DFT results

## copper (space group Fm-3m, #225), cleavage along a (111) plane doped with Al at Cu sites, 6.03 Al atoms/nm² (1 per 3 primitive surface cells), charge-neutral supercell, cleaved between atomic layers 2.06 Å apart
RPBE on rescaled r2SCAN geometries results
remark: the same calculation in r2SCAN missed its lab check
relaxed ΔW_sep per Al atom (bulk-to-surface E_seg, negative if embrittling): -0.10 eV
relative change in relaxed cleavage energy compared with the pristine crystal: -4.2 %